Computed values

ωB97X run on K2ZnSiTe4 [I-42m] finished: calculated band gap = 6.0 eV
r2SCAN meta-GGA run on As2 Ca1 Zn2 [#164], -3% biaxial strain in the (0001) plane finished: calculated band gap = 1.0 eV
DFT-LDA run on Ni2 Pd1 Pt1 Si2 [#99], +0.8% uniaxial strain along [001] finished: calculated band gap = 0.0 eV
mBJ run on Cd1 Cu1 Ga1 S3 [#8] finished: calculated band gap = 0.9 eV
HISS run on F6 Mg1 Ra2 [#139], on the lattice of Ba2MgF6 finished: calculated band gap = 9.9 eV
HSE06 hybrid DFT run on LaSeO3F [P-1], -4.5% uniaxial strain along [001], other dimensions held finished: calculated band gap = 5.7 eV
HSE06 hybrid DFT run on L10 MnRh finished: calculated band gap = 0.0 eV
DFT (PBEsol) run on As1 Cd4 Cs1 P2 [#123] finished: calculated band gap = 0.4 eV
AK13 run on Cl1 O2 Rb1 [#63] finished: calculated band gap = 3.5 eV
r2SCAN meta-GGA run on Br1 F2 Na1 [#194], at 12 GPa finished: calculated band gap = 1.2 eV
DFT (PBEsol) run on antiperovskite Sr3PbO [Pm-3m], +1% biaxial strain in the (110) plane finished: calculated band gap = 0.0 eV
HSE06 hybrid DFT run on O6 Pb1 Sn2 Sr1 [#44] finished: calculated band gap = 2.8 eV
optB86b-vdW run on Bi2 Ge1 Te4 [#166], +1.5% uniaxial strain along [1-100] finished: calculated band gap = 0.6 eV; vs observed: unstrained Bi2 Ge1 Te4 (trigonal, R-3m): band gap = 0.19 eV
r2SCAN meta-GGA run on MgNiGa [I4mm] finished: calculated band gap = 0.0 eV
rev-vdW-DF2 run on Al1 Ga5 P1 Sb5 [#156], on the lattice of Ga5AlPAs5 finished: calculated band gap = 0.0 eV
WC run on Mo1 Nb1 Rh1 Ta1 [#99] finished: calculated band gap = 0.0 eV
DSH+SOC run on Au1 F4 Rb1 [#71] finished: calculated band gap = 7.7 eV
HSE06 hybrid DFT run on S2 Sn3 Te4 [#156], on the lattice of Zr3S2Te4 finished: calculated band gap = 0.0 eV
GW (G₀W₀@PBE) run on F3 Li2 Na1 O3 W1 [#146] finished: calculated band gap = 7.7 eV
DFT (PBEsol) run on Cr1 O2 [#205] finished: calculated band gap = 0.0 eV
r²SCAN+SOC run on Fe1 O3 Sr2 [#71] finished: calculated band gap = 0.0 eV
SCAN0 run on Ge2ClF5 [I4mm] finished: calculated band gap = 5.5 eV
optB88-vdW run on Hf1 N1 Nb2 [#129] finished: calculated band gap = 0.0 eV
HSE06 hybrid DFT run on TaTi2SiC4 [P3m1], -2.4% uniaxial strain along [0001], other dimensions held finished: calculated band gap = 0.0 eV